Calculated properties

Formula  System  Functional  Remark  log10[uptake rate on Cu(111) / uptake rate on HfO2] at 150 °C  log10[uptake rate on Cu(111) / uptake rate on HfO2] at 250 °C
bare Cu(111) versus amorphous HfO2 with 6.7 OH per nm²  initial uptake of tetrakis(tert-butoxo)hafnium after the inhibitor butanethiol (100 Pa; a layer with a one-molecule gap in each cell wherever it stays), precursor at 10 Pa  transition-state theory on optB88-vdW//r2SCAN+rVV10 (no better than guessing on published processes)  r2SCAN+rVV10 missed its lab check on sticking probabilities; first steps on ideal surfaces, not a film's selectivity; one patch of a glass that a learned potential made; this approach missed its lab check on selectivity; uptake on Cu(111) may be too high; uptake on HfO2 is rough  -22.3  -19.0